Computed values

With PBEsol ΔSCF on r2SCAN+rVV10 geometries, we obtain for a surface Pd atom (bonded to H and 9 Pd; level with the adsorbate-free surface's top heavy atom; one of 3 alike) beside reacted HBr (split into Br (on Pd) and H (on Pd)) on bare Pd(111) (coverage 0.95 per nm²) (remark: other products may be lower) a core-level Pd 3d5/2 binding energy (from the Fermi level, calibrated to one measured line) of 335.01 eV and a core-level Pd 3d5/2 binding-energy shift (relative to the substrate's own line) of -0.07 eV.